DFT results

compound & symmetry & functional & effective longitudinal optical phonon frequency [meV] \\
\hline
ZnMg3O4 & Pmmm, no. 47 & DFT (r2SCAN) & 80 \\
Y2In2SeS3 & P3m1 & r2SCAN+rVV10 and r2SCAN & 24 \\
Ru2As3P & Pm, no. 6 & DFT (r2SCAN) & 37 \\
WCdBa2O6 & C2/m, no. 12 & DFT (r2SCAN) & 59 \\
ZnBa2P2 & Ibam, no. 72 & r2SCAN+rVV10 and r2SCAN & 30 \\
BeCdTe2 & P-4m2, no. 115 & r2SCAN+rVV10 and r2SCAN & 27 \\
pyrite-type MgSe2 & Pa-3, no. 205 & DFT (r2SCAN) & 36 \\
MgBeSi2P4 & I-4 & DFT (r2SCAN) & 61 \\